First-principles data

PBEsol ΔSCF on r2SCAN+rVV10 geometries gives an N atom (in C4H11N2Sb; bonded to 2 C and Sb; accepting an H bond from O) of the adsorbed product of the step O-Sb(NMe2)2* + H → O-Sb(NMe2)(NMeCH2)* + H2 (earlier: Sb(NMe2)3 binds at O-H and loses NMe2 as HNMe2) on α-cristobalite SiO2(101) with 4.9 Q³ silanols/nm² (adsorbed at a surface density of 0.61 × 10¹⁴ per cm²) (remark: its lab check passed, but had no case like this; the product may have lower forms; less sure, as electrons probably drifted into a level that the hole pulls down) a core-level N 1s binding energy (from the vacuum level of the adsorbate-free surface, calibrated to one measured line) of 404.31 eV. HSE06 ΔSCF on r2SCAN+rVV10 geometries predicts that a surface N atom (bonded to H and Si, and to Zr of the adsorbate; accepting an H bond from N, donating an H bond to N; 0.1 Å above the adsorbate-free surface's top heavy atom) beside the adsorbed product of the step N-H* + Zr(NEtMe)4 → N-Zr(NEtMe)3* + HNEtMe on (0001) face of beta-Si3N4 bearing 6.0 NH2 and 6.0 NH species per square nanometre (adsorbed at a surface density of 0.67 × 10¹⁴ per cm²) (remark: its lab check passed, but had no case like this; the product may have lower forms) has a core-level N 1s binding energy (from the vacuum level of the adsorbate-free surface, calibrated to one measured line) of 400.23 eV and a core-level N 1s binding-energy shift (relative to the substrate's own line) of -0.21 eV.